Computed values

[PBEsol+DMFT] NaLiScMnSe4 in P2/m: long-time d-shell moment in the paramagnet (maximum over sites) = 4.078 Bohr magnetons, largest unscreened (instantaneous) d-shell local moment = 4.184 Bohr magnetons
[PBEsol] SrHfSi2O7 in Cmcm: calculated lowest direct band-gap energy E_dir = 4.622 eV
[PET-OMAD-S (machine-learned potential)] Zn3WN4 in I-42m: frequency of the lowest Γ-point optical mode (negative values denote imaginary frequencies) = 137.6 cm⁻¹, lattice thermal conductivity at 300 K, averaged over x, y and z = 36.19 W/mK, basal-plane (⊥ c) lattice thermal conductivity at T = 300 K = 37.01 W/mK, c-axis component of the lattice thermal conductivity tensor at 300 K = 34.54 W/mK, average κL at 300 K (isotopically pure) = 39.93 W/mK
[PBEsol] ordered SrNiSi2.5Ge0.5 in Amm2, under 2 GPa: mean atomic volume = 16.6 Å³ per atom
[BEEF-vdW] Ca2Li3Ga in Cm: density of states within about 0.2 eV of the Fermi energy = 0.622 states/eV per atom
[r²SCAN] InAl3P3As in Pmm2 (remark: without LO-TO splitting): highest-frequency Γ mode without LO–TO splitting = 450 cm⁻¹
[rVV10] ordered SbSeBr0.75Cl0.25 in Cm: calculated energy band gap = 0.76 eV
[PBEsol] CaRuNiSi2 in I-4m2, lattice parameters set to CaRuPtSi2 values: c-axis resistivity–mean free path product = 13.85 10⁻¹⁶ Ω m²
[optB86b-vdW] TaNb3AsBi3 in Pmm2, uniaxial strain ε = +2.4% along [010]: density of states within about 0.2 eV of the Fermi energy = 0.314 states/eV per atom
[DD-RSH-CAM] Ba2Nb2O7 in C2/m, uniaxial strain ε = +1.5% along [010]: calculated lowest direct band-gap energy E_dir = 7.710 eV
[EAM (force field)] D022 TaPt3 in I4/mmm (remark: without LO-TO splitting): highest-frequency Γ mode without LO–TO splitting = 150 cm⁻¹
[PBEsol] Mg4Cd2Te3S3 in P1: polycrystalline transverse sound velocity = 1.921 km/s, Debye temperature from elastic constants = 212.1 K
[PBEsol] ZnSiN2 in R-3m: frequency of the lowest Γ-point optical mode (negative values denote imaginary frequencies) = 95.11 cm⁻¹, mean high-frequency relative permittivity = 6.752, isotropically averaged refractive index n(λ → ∞) = 2.598, ne − no = 0.158; vs lab value: ZnSiN2 (Pna21): refractive index 2.18 (film, at 676.4 nm, in the basal plane, TM guided mode, assumed to be n_y)
[LDA] NbIrCoAl in F-43m (remark: doubtful: the smearing may have much effect on the result): magnetic moment = 0.40 μB/atom
[r²SCAN] AlVO4 in Cmcm (remark: without LO-TO splitting): highest-frequency Γ mode without LO–TO splitting = 990 cm⁻¹
[DD-r2SCANH+SOC] KY2F7 in Cmmm, lattice parameters set to KSc2F7 values: calculated lowest direct band-gap energy E_dir = 11.66 eV
[r²SCAN] ordered Zr0.5Ti0.5Cl3 in Fm-3m (remark: not the ground state): mean atomic volume = 30.3 Å³ per atom
[r2SCAN+rVV10] L12 NiPt3 in Pm-3m (remark: doubtful): degree of spin polarisation around EF = -47.44 %
[HSE06] ordered CuGaSe0.5S0.5Te in C2: mean separation ⟨d⟩ between sulfur and its 4 closest neighbors = 2.341 angstrom, mean separation ⟨d⟩ between selenium and its 4 closest neighbors = 2.488 angstrom
[optB88-vdW] CoNiAgCu in Pmm2: density of states within about 0.2 eV of the Fermi energy = 1.073 states/eV per atom, Fermi velocity averaged over the Fermi surface = 2.534 10⁵ m/s, degree of spin polarisation around EF = -63.25 %, largest on-site spin moment = 1.656 Bohr magnetons
[r²SCAN] Ta2NbN3 in P-62c: density of states within about 0.4 eV of the Fermi energy = 0.116 states/eV per atom, frequency of the highest optical mode at Γ in the computed cell = 685.4 cm⁻¹, alloy formation enthalpy from the P-62m parent compounds TaN and NbN = 0.376 meV atom⁻¹
[r2SCAN+rVV10] moganite (SiO2), (100) in-plane biaxial strain of +1.5%: elastic strain energy = 1.163 meV atom⁻¹, average of the two in-plane principal stresses (tension taken as positive) = 0.986 GPa
[r²SCAN] KPtO6I in P312, (11-20) in-plane biaxial strain of -0.75%: frequency of the lowest Γ-point optical mode (negative values denote imaginary frequencies) = 110.6 cm⁻¹, mean high-frequency relative permittivity = 3.804, isotropically averaged refractive index n(λ → ∞) = 1.950
[PBEsol] Cs2CuAgPo2 in P-4m2: mean atomic volume = 34.9 Å³ per atom
[r²SCAN] Ca2NF in I41/amd: formation enthalpy = -2.27 eV atom⁻¹
[r²SCAN] La2O2Se in P-3m1, under 0.5 GPa: frequency of the lowest Γ-point optical mode (negative values denote imaginary frequencies) = 102.0 cm⁻¹, lattice thermal conductivity at 300 K, averaged over x, y and z = 10.70 W/mK, basal-plane (⊥ c) lattice thermal conductivity at T = 300 K = 11.44 W/mK, c-axis component of the lattice thermal conductivity tensor at 300 K = 9.210 W/mK, average κL at 300 K (isotopically pure) = 10.91 W/mK
[BEEF-vdW] Ba4BiAsO8 in Cmmm: conduction-band effective mass = 0.51 mₑ
[PET-OMat-S (machine-learned potential)] ordered Cd0.4Hg0.6S0.6Se0.4 in Imm2: bulk modulus B = 47 GPa
[PBEsol] Cu3TaS2Te2 in Cmm2, uniaxial strain ε = +3% along [010]: elastic strain energy = 3.980 meV atom⁻¹, σ (uniaxial, tension positive) = 1.877 GPa
[HISS] In2S2Se in Imm2: calculated energy band gap = 1.57 eV
[WC] CdPb3S3Se in R3m (remark: doubtful: it includes the strain energy of another functional's geometry): formation enthalpy = -0.37 eV atom⁻¹
[r²SCAN] Fe6Co2NiPd3 in C2/m (remark: doubtful: it relaxed to a cell whose proportions differ from the given one's by over 8%): mean atomic volume = 12.7 Å³ per atom